{"compound": "MoH2Cp2 adsorbed on Mo(111)", "method": "rev-vdW-DF2", "remark": "some starts fell apart, so it may be short-lived", "shortest adsorbate-surface Mo-Mo bond length [Å]": 2.56, "shortest adsorbate-to-substrate C–Mo bond distance [Å]": 2.23, "shortest adsorbate-to-substrate H–Mo bond distance [Å]": 1.96, "maximum Mo-C bond length within the adsorbate [Å]": 2.38, "longest C–C bond in the adsorbed species [Å]": 1.49, "C–H bond length in the adsorbate [Å]": 1.15}